Calculated properties

Formula, Functional, γ_int [J/m²]
O-terminated diamond(111) with a PtSn4 overlayer, DFT (r2SCAN), -1.87
Au3Cu on 3C-SiC(110), DFT (r2SCAN), 1.92
AlP(001) with a ScCo overlayer, DFT (r2SCAN), 0.31
CdZnTe2(110) with a NbRh3 overlayer, DFT (r2SCAN), 1.12
BeTe(110) with a Cr overlayer, DFT (r2SCAN), 1.89
In on ZnS(110), DFT (r2SCAN), -0.05
AlGaN2(10-10) with a VB2 overlayer, DFT (r2SCAN), 2.02
6H-SiC(000-1) with a Hf5Ga3 overlayer, DFT (r2SCAN), 1.39